Computed values

r2SCAN molecular dynamics gives the recoil ejection of WCl from the surface of initially bare W(110), then modified (added Cl: 4.7 per nm²) (kick along the outward normal to the group WCl as a whole with ligands that it shared with its neighbours, which has 10 W-W, 1 W-Cl and 2 Cl-W bonds to the surface and whose W lies 1.83 Å below the highest atom, 0.85 nm² cell at 0 K, one trajectory after a recoil of 13.84 eV) a force pulling the WCl back (at 158.89 fs) of 1.71 eV/Å, a force pulling the WCl back (at 201.78 fs) of 1.02 eV/Å and a force pulling the WCl back (at 255.19 fs) of 0.37 eV/Å.